Computed values

Within DFT (r2SCAN), N substituting for Al in an off-center position in Al3Ni2 [P-3m1, #164] (the 1a Al site) (remark: not checked against measurements) is found to have a defect formation energy relative to the lowest-energy N site at the Ni-rich limit where a native defect becomes spontaneous of 2.79 eV, a defect formation energy relative to the lowest-energy N site at the Al-rich limit where a native defect becomes spontaneous of 4.31 eV and a formation energy relative to the most stable N site, at the midpoint of the chemical potential range of 3.49 eV.